Computed values

Formula	Space group	Method	Real part of the dielectric constant at a wavelength of 633 nm	Imaginary part of the dielectric function at 633 nm
Au₆ZrSc₂	#12	r2SCAN meta-GGA	3.2	17
Mg5Ga4Sn	P4/mmm	r2SCAN meta-GGA	-22	18
Au₂PdCa	#166	r2SCAN meta-GGA	-6.7	15
Ba3Pt8Cu	R3m	r2SCAN meta-GGA	-1.4	23
RhHf₃C	#63	r2SCAN meta-GGA	-1.2	19
Ir₃ZrB₂	#191	r2SCAN meta-GGA	9.4	18
Al₃Au₂PdZr₃	#189	r2SCAN meta-GGA	3.3	21
Al₂AuCu₃Zr₂	#156	r2SCAN meta-GGA	11	21
InBa₂TeO₆	#225	r2SCAN meta-GGA	1.3	1.4
In₂RuSc₅	#55	r2SCAN meta-GGA	-0.60	16
InZn₁₆Sc₂	#160	r2SCAN meta-GGA	4.0	32
Pd₄Sc₃Ca	#123	r2SCAN meta-GGA	-5.6	6.0
Th₅NiSe₄	#87	r2SCAN+rVV10	-4.9	9.9
Bi₂Pd₃Sb	#63	r2SCAN meta-GGA	-17	14
Rh₅HfP	#123	r2SCAN meta-GGA	5.4	18
Sn₂CuSr	#63	r2SCAN meta-GGA	2.0	16
Al₃Ir₂Rh	#123	r2SCAN meta-GGA	1.4	15
AgTiZrHf	#99	r2SCAN meta-GGA	-11	29
Y₆C₂ON₂	#12	r2SCAN meta-GGA	5.1	7.3
Zr6AuSb2	P-62m	r2SCAN meta-GGA	2.5	21
Ba2AlSn2	C2/m	r2SCAN meta-GGA	7.7	15
InAuBa₂	#11	r2SCAN meta-GGA	-2.8	11
BaPt₂GeBi	#11	r2SCAN meta-GGA	0.86	16
BiIn₆Ca	#65	r2SCAN meta-GGA	-29	21
Zn₁₁ScGe	#12	r2SCAN meta-GGA	-9.9	41
Au₄Sr	#139	r2SCAN meta-GGA	-2.3	16
Zn₃Au₅Ag	#193	r2SCAN meta-GGA	-17	8.4
Au₄Ca₃P₂	#12	r2SCAN meta-GGA	13	18
ZnCuNb₂	#123	r2SCAN meta-GGA	2.2	18
Pd₄CaSi₁₂	#204	r2SCAN meta-GGA	-0.06	21
GaZr₄Si	#124	r2SCAN meta-GGA	2.4	18
PtRuLa₄	#15	r2SCAN meta-GGA	3.5	15